{"compound": "bare monoclinic HfO2(-111)", "system": "surface Hf atom (bonded to 6 O, and to F of the adsorbate; 1.1 Å below the adsorbate-free surface's top heavy atom; one of 2 alike) beside intact adsorbed MoF6, coverage 0.76 per nm²", "method": "r²SCAN on r²SCAN+rVV10 geometries", "remark": "at best metastable, as a reacted form is lower", "Bader charge of Hf (ground state) [e]": 2.65, "Bader charge of Hf (with the core hole, counting its charge) [e]": 2.80, "range of the initial-state Hf 4f7/2 shifts over the like atoms (highest less lowest) [eV]": 0.08}